Formula	Space group	Theory	Result
Rb4OICl	Cmcm	r2SCAN+rVV10	mean net atomic charge of Rb from Bader analysis 0.80 e; mean net atomic charge of O from Bader analysis -1.51 e; mean net atomic charge of I from Bader analysis -0.81 e; mean net atomic charge of Cl from Bader analysis -0.88 e
Ti2Fe2CoRhGa2	P-4m2	DFT-r2SCAN	mean net atomic charge of Ti from Bader analysis 1.39 e; mean net atomic charge of Fe from Bader analysis -0.46 e; mean net atomic charge of Co from Bader analysis -0.79 e; mean net atomic charge of Rh from Bader analysis -1.23 e; mean net atomic charge of Ga from Bader analysis 0.08 e
C12H10N2NiO4	C2/c	r2SCAN+rVV10	mean net atomic charge of N from Bader analysis -1.32 e; mean net atomic charge of H from Bader analysis 0.10 e; mean net atomic charge of Ni from Bader analysis 1.31 e; mean net atomic charge of C from Bader analysis 0.44 e; mean net atomic charge of O from Bader analysis -1.24 e
CaCu5-type ThCo5	-	DFT-r2SCAN	mean net atomic charge of Th from Bader analysis 1.61 e; mean net atomic charge of Co from Bader analysis -0.32 e
V7Cr	I4/mmm	DFT-r2SCAN	mean net atomic charge of V from Bader analysis 0.10 e; mean net atomic charge of Cr from Bader analysis -0.69 e
Rb3Ac2PuSe6	C2/m	r2SCAN+rVV10	mean net atomic charge of Rb from Bader analysis 0.79 e; mean net atomic charge of Ac from Bader analysis 2.00 e; mean net atomic charge of Pu from Bader analysis 1.77 e; mean net atomic charge of Se from Bader analysis -1.36 e
Sr3Pd6In2	Im-3m	DFT-r2SCAN	mean net atomic charge of Sr from Bader analysis 1.29 e; mean net atomic charge of Pd from Bader analysis -0.69 e; mean net atomic charge of In from Bader analysis 0.20 e
BaNiF6	R-3m	r2SCAN+U	mean net atomic charge of Ba from Bader analysis 1.79 e; mean net atomic charge of Ni from Bader analysis 1.89 e; mean net atomic charge of F from Bader analysis -0.61 e
pyrite-type PdS2	Pa-3	DFT-r2SCAN	mean net atomic charge of Pd from Bader analysis 0.41 e; mean net atomic charge of S from Bader analysis -0.20 e
CsSm2AgS4	Cmcm	r2SCAN+rVV10	mean net atomic charge of Cs from Bader analysis 0.79 e; mean net atomic charge of Ag from Bader analysis 0.28 e; mean net atomic charge of Sm from Bader analysis 1.95 e; mean net atomic charge of S from Bader analysis -1.24 e
Gd5O4(SeO3)2Br3	C2/m	DFT-r2SCAN	mean net atomic charge of Gd from Bader analysis 2.17 e; mean net atomic charge of Se from Bader analysis 2.11 e; mean net atomic charge of Br from Bader analysis -0.73 e; mean net atomic charge of O from Bader analysis -1.29 e
Rb2Cd(CO3)2	R-3m	DFT-r2SCAN	mean net atomic charge of Rb from Bader analysis 0.87 e; mean net atomic charge of Cd from Bader analysis 1.48 e; mean net atomic charge of C from Bader analysis 2.34 e; mean net atomic charge of O from Bader analysis -1.32 e